## H-atom loss on electron ionization of gaseous SiH$_{3}$(NH$_{2}$) (products: SiH$_{2}$(NH$_{2}$)⁺ + H + 2 e⁻)
r²SCAN-D4//ωB97X-D3(BJ) results
remark: not checked against measurements
thermodynamic threshold energy at 0 K: 10.48 eV

## AlBrCl2* dissociation to AlCl2* + Br* on the (110) face of the γ phase of TiAl, Al-terminated
RPBE//rev-vdW-DF2 results
remark: this method puts whole depositions too far uphill
ΔE$_{rxn}$ (species adsorbed separately): 0.05 eV

## dehydrated a-SiO$_{2}$ surface carrying free OH groups (1.4 per nm²) alongside strained, exposed Si atoms, surface Si atom (bonded to 4 O, and to N of the adsorbate; 1.5 Å below the adsorbate-free surface's top heavy atom) beside intact adsorbed 1,2,4-triazole, θ = 0.69 nm⁻²
r²SCAN ΔSCF on r²SCAN+rVV10 geometries results
remark: its lab check passed, but had no case like this; one small patch, and a learned potential made the glass; the surface is metastable, as it has a lower form
Si 2p3/2 binding energy (referenced to the vacuum level of the adsorbate-free surface, calibrated to one measured line): 109.28 eV
Si 2p3/2 binding energy shift relative to the substrate peak: 0.47 eV
initial-state component of the Si 2p3/2 binding energy shift with respect to the substrate line: 0.73 eV
final-state contribution to the Si 2p3/2 core-level shift relative to the substrate peak: -0.26 eV

## SiMe3Cl adsorbed on fluorinated anatase TiO2(101), with 5.2 terminal F and 5.2 bridging F per nm², coverage 0.86 per nm², intact
ωB97M-V//r²SCAN+rVV10 results
remark: not checked against measurements
adsorbate binding energy E$_{b}$ (more negative = stronger binding): -0.40 eV

## La-doped tetragonal (P42/nmc) Hf$_{0.75}$Zr$_{0.25}$O$_{2}$ with La on 12.5% of cation sites and compensating vacancies on 3.12% of O sites, zero stress, one Hf$_{21}$Zr$_{7}$La$_{4}$O$_{62}$ special quasirandom structure (SQS)
r²SCAN+rVV10 results
remark: not checked against measurements; the tetragonal cell is distorted, and is tetragonal only on average; nearer to cubic than to tetragonal
B$_{VRH}$: 198 GPa
modulus of rigidity (Hill average): 78 GPa

## gas-phase reaction Te(SH)2 → Te(SH) + SH
ωB97M(2)//PBE0-D3(BJ) results
remark: not checked against measurements
bond dissociation energy at 298 K (as an enthalpy): 218.9 kJ mol⁻¹

## clean (110) surface of molybdenum, MoO2Cl2 adsorbed on a full inhibitor layer of trimethoxy(phenyl)silane (bound by SiPh(OMe)3 → SiC9H13O3* + ½ H2; 1.3 per nm²), at a gas pressure of 10 Pa, in a 1.54 nm² simulation cell
transition-state theory on optB88-vdW//r²SCAN+rVV10 results
remark: not checked against measurements; with estimated vibrations
log10 of the equilibrium fractional coverage of the molecular (non-dissociated) precursor state at 400 °C, ignoring its reactions: 0.0

## InGaZnO$_{4}$ (indium gallium zinc oxide) (#10), Si replacing Ga, Ga and Zn ordered in rows, charge +1, atom: O with 1 Si at 1.67 Å, 1 Ga at 2.00 Å and 1 Zn at 2.10 Å, 1.7 Å from the defect
r²SCAN ΔSCF results
remark: such values missed their lab check
oxygen 1s core-electron binding energy minus its value at the same site in the defect-free lattice: 1.05 eV
O 1s XPS chemical shift vs. the mean of all oxygen sites in the defect-free crystal: 1.32 eV
initial-state term of ΔE$_{B}$(O 1s) (defective minus perfect crystal, same site): 0.73 eV
screening contribution to the O 1s binding-energy shift with respect to the corresponding site in the pristine crystal: 0.32 eV

## amorphous In-Ga-Zn oxide (In:Ga:Zn = 2:2:1), O atom (bonded to 2 In, 1 Ga and 1 Zn; 2.80 Å from the defect) at interstitial H (charge -1; as a hydroxyl; nearest metals Zn at 2.5 Å, Ga at 2.5 Å, In at 2.8 Å, Zn at 2.8 Å and In at 3.0 Å)
DFT (r2SCAN) results
remark: not checked against measurements; a learned potential made the glass; metals trap two of the electrons, and in HSE06 such forms are almost never as stable as charge +1; without the cell's charged background, about 0.2 eV higher per unit of positive charge; with the core hole its sign may differ
initial-state O 1s core-level binding energy shift relative to the O average in the defect-free film: -0.19 eV
initial-state ΔBE(O 1s) vs. the same atom without the defect: -0.06 eV

## H$_{3}$O⁺-mediated Si–N hydrolysis in the SiN_x cluster model Si(NH$_{2}$)$_{2}$(OH)-NH$_{2}$ in aqueous acid, microsolvated by 3 extra waters, 1 mol/L etchant, associative route, not the most favorable path found
LC-ωPBE-D3(BJ)/SMD//B3LYP-D4 results
remark: this method missed its lab check; a structure keeps a stray imaginary mode; ωB97M-V's Si-N barriers are far below those from measured etch rates
Gibbs free energy barrier at 25 °C (largest rise from the reactants or any preceding minimum): 38.7 kJ mol⁻¹

## ordered Sc$_{0.125}$Al$_{0.875}$N (#8), Na replacing Al, ordered-alloy cell, site 2a, N coordination number 4, mean interatomic distance to these N atoms 1.91 Å
r²SCAN with HSE06 band edges + a polaron self-interaction correction results
remark: a lower state may be missing; the host's gap may be too narrow
(2-/-) double acceptor level above the valence band: 2.10 eV
(2-/-) double acceptor level below the conduction band: 3.25 eV

## amorphous In-Ga-Zn oxide (In:Ga:Zn = 1:1:2), O atom (bonded to 2 Ga and 1 Zn; 3.86 Å from the defect) at interstitial H (charge -1; as a hydroxyl; nearest metals Zn at 2.4 Å, Zn at 2.5 Å, In at 2.7 Å, Zn at 2.8 Å and Zn at 3.3 Å)
LAK on r²SCAN geometries results
remark: such values missed their lab check; a learned potential made the glass; metals trap two of the electrons, and in HSE06 such forms are almost never as stable as charge +1; includes a lasting rearrangement of the glass
¹⁷O quadrupolar coupling constant C_Q: 5.08 MHz

## beta-trisilicon tetranitride, C–P defect pair (C$_{\mathrm{N}}$–P$_{\mathrm{Si}}$), charge 0, C1 symmetry, local vibrational mode: the 2nd highest of 2, mostly of atoms other than the defect's P and C, in a phonon gap
DFT (r2SCAN) results
proportion of the vibrational mode's kinetic energy carried by an N neighbour 1.69 Å away from the P of the defect (greatest share of 3 such neighbours): 0.52
KE(N)/KE(mode) for N at 1.69 Å from defect P (2nd highest ratio of 3 such atoms): 0.08
fraction of the mode's kinetic energy on a nearby Si atom: 0.07
fraction of the mode's kinetic energy localized on the defect's P atom: 0.06
fractional contribution to the mode's kinetic energy from the 3rd largest contributor of 3 nitrogen atoms 1.69 Å from the defect's phosphorus: 0.03

## gaseous ScCl3(NHMe2), name: trichloro(dimethylamine)scandium
ωB97M-V//ωB97X-D3(BJ) results
Cl 3p AO contribution to the ionized MO (vertical ionization): 100 %
RMS radius of the orbital vacated by vertical ionization: 2.5 angstrom

## bare monoclinic HfO2(001), O atom (in ClMoO2; bonded to Mo) of reacted MoO2Cl2 (split into ClMoO2 (on Hf and O) and Cl (on Hf)), coverage 0.95 per nm²
PBEsol ΔSCF on r²SCAN+rVV10 geometries results
remark: its lab check passed, but had no case like this; the surface is metastable, as it has a lower form; other products may be lower
O 1s binding energy (referenced to the vacuum level of the adsorbate-free surface, calibrated to one measured line): 536.47 eV
O 1s binding energy shift relative to the substrate peak: 0.29 eV

## SiGe (F-43m) with Tl on 6.25% of the Si sites (1.5×10²¹ cm⁻³), ordered alloy, periodic array of neutral dopants, at the undoped r2SCAN lattice, no spin-orbit coupling
HSE06 on r²SCAN geometries results
remark: not checked against measurements; the mass is rough, as the band is strongly mixed
band velocity at E$_{F}$ normalised to the undoped value after correction for band folding by the dopant array: 0.98

## AgO (P42/mmc), r2SCAN structure
DFT (PBEsol) results
a-axis ρ₀λ figure of merit in the constant-mean-free-path approximation: 21.4 ×10⁻¹⁶ Ω m²
resistivity–mean free path product for transport along c, constant-λ approximation: 12.4 ×10⁻¹⁶ Ω m²
resistivity-mean free path product ρλ in the constant-λ approximation (from the orientationally averaged conductivity): 17.2 ×10⁻¹⁶ Ω m²

## pristine tungsten (110) substrate, Cl atom (bonded to Mo, and to 2 W of the surface) of intact adsorbed MoO2Cl2, θ = 0.88 nm⁻²
PBEsol ΔSCF on r²SCAN+rVV10 geometries results
remark: not checked against measurements; partly dissociated, with a bond stretched by over 18%; at best metastable, as a reacted form is lower
Cl 2p3/2 core-level shift (CLS) from Cl bound to Mo in gas-phase MoO$_{2}$Cl$_{2}$ after conversion to the vacuum scale by adding the adsorbate-free surface's work function: -2.52 eV

## perovskite (SrTiO$_{3}$)_8 containing 3 substitutional Ba at Sr positions, unstressed Cm phase, single quasi-random configuration, pseudocubic frame with a ≤ b ≤ c
DFT-LDA results
remark: the same calculation in PBEsol on the r2SCAN+rVV10 structure missed its lab check
high-frequency dielectric constant along a: 6.35
ε$_{∞}$ (E ∥ b): 6.32
high-frequency dielectric constant along c: 6.32

## gaseous GaH(NEtMe)⁺, cation of: (ethylmethylamido)hydridogallium
ωB97M-V//ωB97X-D3(BJ) results
ground-state 2S + 1 value: 1

## gaseous ZnH(OMe), name: hydrido(methoxo)zinc
binary-encounter-Bethe (BEB) theory on Hartree-Fock orbitals with an ωB97M-V threshold results
remark: not checked against measurements
rate coefficient for ionization by electron impact (Maxwell–Boltzmann distribution, k_BT_e = 2 eV): 1.7e-16 m³/s
rate coefficient for ionization by electron impact (Maxwell–Boltzmann distribution, k_BT_e = 3 eV): 1.4e-15 m³/s
rate coefficient for ionization by electron impact (Maxwell–Boltzmann distribution, k_BT_e = 5 eV): 9.2e-15 m³/s
rate coefficient for ionization by electron impact (Maxwell–Boltzmann distribution, k_BT_e = 10 eV): 4.9e-14 m³/s

## gas-phase reaction WCl5 + C6H5OH → W(OC6H5)Cl4 + HCl, second reactant: a molecular model of a phenolic hydroxyl; surface modeled: an oxidised carbon mask, or a resist
transition-state theory with Eckart tunneling on ωB97M-V//ωB97X-D3(BJ) results
remark: not checked against measurements; strong spin-orbit coupling is left out
log10 k at 100 °C (high-pressure limit, k in cm³ molecule⁻¹ s⁻¹): -16.0
log10 k at 200 °C (high-pressure limit, k in cm³ molecule⁻¹ s⁻¹): -15.9
log10 k at 300 °C (high-pressure limit, k in cm³ molecule⁻¹ s⁻¹): -15.8
log10 k at 400 °C (high-pressure limit, k in cm³ molecule⁻¹ s⁻¹): -15.7

## gas-phase dissociative ionization e⁻ + In(tBu)3 → In(tBu)2 + tBu⁺ + 2 e⁻
r²SCAN-D4//ωB97X-D3(BJ) results
remark: not checked against measurements
thermodynamic threshold energy at 0 K: 8.46 eV

## otherwise H-terminated Si(001)-2×1, band of the symmetric Si-H stretch of SiH3 bonded to Ge (2 modes per cell) at the reacting site after the step Si2H6(g) → SiH3* + SiH3* (at neighbouring atoms of two dimers in one row (bare Ge and bare Ge)), computational cell 2.4 nm² in area
r²SCAN+rVV10 results
remark: the product may have lower forms
ω$_{harm}$ (lowest mode of the band): 2196 1/cm
harmonic frequency ω of the band's highest-frequency mode: 2200 1/cm

## O-site N in amorphous In-Zn mixed oxide ([In]:[Zn] = 1:2), O site, d(O–Zn) = 1.92, 1.99, 2.06 Å and d(O–In) = 2.28 Å in the defect-free cell
DFT (r2SCAN) results
remark: a learned potential made the glass; not checked against measurements, and a related check on crystals missed; a single hole may be bound too weakly; one site in one model
(0/+) donor level below the conduction band: 0.04 eV
(-/0) acceptor level below the conduction band: 0.11 eV
(0/+) donor level above the valence band: 0.93 eV
(-/0) acceptor level above the valence band: 0.86 eV

## gas-phase reaction SiH3(NHiPr) → SiH3(NH2) + propene
transition-state theory on ωB97M-V//PBE0-D3(BJ) results
remark: not checked against measurements
common logarithm of the unimolecular rate coefficient in the high-pressure limit (s⁻¹), 200 °C: -19.9
common logarithm of the unimolecular rate coefficient in the high-pressure limit (s⁻¹), 300 °C: -14.1
common logarithm of the unimolecular rate coefficient in the high-pressure limit (s⁻¹), 400 °C: -10.0

## single Co adatom on the Cu_0.75Si_0.25 top layer of Cu(100)
transition-state theory on PBEsol with r²SCAN+rVV10's prefactor results
remark: not checked against measurements; the adatom is metastable, as it's lower once it enters or rearranges the surface; the added element's arrangement is assumed; the prefactor is assumed, and may be tenfold off
adatom-surface atom exchange rate per path at 25 °C: 4.9e+10 s⁻¹
adatom-surface atom exchange rate per path at 100 °C: 1.2e+11 s⁻¹

## reaction Ir(hfac)* → Ir(CF3C(O)CC(CF3)O)* + H* on Ir(111), hfac: hexafluoroacetylacetonate
rev-vdW-DF2 results
remark: this method puts whole depositions too far uphill
ΔE$_{rxn}$ (species adsorbed separately): 0.00 eV

## AlCl4 adspecies on the Al termination of RuAl(100)
rev-vdW-DF2 results
remark: this method missed its lab check
formation energy (reference species: Al(s), HCl(g), H$_{2}$(g)): -7.52 eV

## gas-phase reaction Y(mmp)3 → Y(mmp)2 + mmp, mmp: 1-methoxy-2-methyl-2-propoxo
r²SCAN-D4//PBE0-D3(BJ) results
remark: not checked against measurements; the functionals disagree widely
bond dissociation energy at 298 K (as an enthalpy): 510.4 kJ mol⁻¹

## near-interfacial V_O in an amorphous HfO$_{2}$/Al$_{2}$O$_{3}$ bilayer, both layers amorphous, 0.9 Å into the amorphous HfO2 from interface 1, total charge +1, reaction: H in the O vacancy → the vacancy + H on a nearby anion
DFT (r2SCAN) results
remark: one path at one site in one model; an end point may not be fully relaxed; only H's modes are counted, with one too many at the saddle; not checked against measurements
ΔZPE of the forward barrier for H: 0.014 eV
ZPE correction to E$_{a}$,fwd with D in place of H: 0.010 eV
zero-point energy correction to the reverse barrier for hydrogen: -0.079 eV
zero-point correction to the reverse barrier with deuterium: -0.056 eV
ΔE$_{ZPE}$ (reaction, H): 0.093 eV
ZPE correction to the reaction energy (D): 0.066 eV

## HfO$_{2}$/nitrided-SiO$_{2}$ gate stack on Si(001), Si atom (bonded to 2 O at 1.61 to 1.63 Å and 2 Si at 2.33 to 2.34 Å; 0.5 Å into the Si from the Si/SiO2 interface at the channel's upper face) in a stack
HSE06 ΔSCF results
remark: atoms' shifts narrowly missed their lab check; one small model of the interface; the frozen core made Si's shifts 12% too large in test molecules
Si 2p XPS peak shift towards higher binding energy from the average position inside the elemental silicon: 1.60 eV